DFT results

Compound	Space group	System	Functional	Remark	Result
monoclinic HfO2	P21/c	vacancy of Hf next to a vacancy of O, on the O site with 3 Hf neighbours at a mean 2.08 Å, net spin 1 μB at charge +1 and 0 μB at charge 0	DD-r2SCAN	such values missed their lab check	vertical emission energy for radiative electron capture at charge state +1 3.05 eV; optical ionization energy (vertical) for electron detrapping from charge 0 6.35 eV
β-Ga2O3	C2/m	Pd on Ga's site, on the Ga site with 6 O neighbours at a mean 2.00 Å, net spin 1 μB at charge 0 and 2 μB at charge -1	DD-r2SCAN	such values missed their lab check	vertical emission energy for radiative electron capture at charge state 0 0.64 eV; optical ionization energy (vertical) for electron detrapping from charge -1 3.33 eV
alpha-Al2O3	R-3c	C on O's site next to a vacancy of O, net spin 1 μB at charge -1 and 0 μB at charge -2, in a metastable form at charge -1	HSE06 hybrid DFT	such energies were too low in their lab check	vertical emission energy for radiative electron capture at charge state -1 1.89 eV; optical ionization energy (vertical) for electron detrapping from charge -2 4.58 eV; vertical emission energy for recombination of a valence band hole with the defect in charge state -2 3.53 eV; vertical photoionisation energy for hole release from charge state -1 6.22 eV
4H-SiC	P63mc, #186	substitutional Fe on the Si site, hexagonal Si site, spin moment 3 μB in charge state +1 and 4 μB in charge state 0	HISS	the spin is unsure; such values missed their lab check	vertical emission energy for radiative electron capture at charge state +1 2.81 eV; optical ionization energy (vertical) for electron detrapping from charge 0 3.46 eV; vertical emission energy for recombination of a valence band hole with the defect in charge state 0 0.22 eV; vertical photoionisation energy for hole release from charge state +1 0.87 eV